DFT results

| crystal | case | functional | remark | ²H quadrupolar coupling constant (C_Q) [MHz] | EFG tensor asymmetry |
|---|---|---|---|---|---|
| low-density a-InGaZnO4 (ρ = 5.24 g/cm³) | H atom (neighbours Ga at 1.68 Å (which has 4 O), Zn at 1.97 Å (2 O); nearest O at 2.55 and 2.59 Å) at an O vacancy holding one H (charge -1; as H on metal; the missing O was bonded to 1 In, 1 Ga and 1 Zn; nearest metals Zn at 1.5 Å, Ga at 1.9 Å, In at 2.2 Å, Zn at 2.7 Å and In at 3.1 Å) | LAK on r²SCAN geometries | such values missed their lab check, which had only other elements; a learned potential made the glass; metals trap two of the electrons, and in HSE06 such forms are almost never as stable as charge +1 | 0.053 | 0.22 |